compound & space group & method & mean atoms-in-molecules (AIM) charge on Zr [e] & mean atoms-in-molecules (AIM) charge on Au [e] & mean atoms-in-molecules (AIM) charge on C [e] & mean atoms-in-molecules (AIM) charge on P [e] \\
\hline
Au1 C2 P1 Zr4 & P$\bar{6}$m2 & r²SCAN & 1.81 & -1.38 & -2.14 & -1.57 \\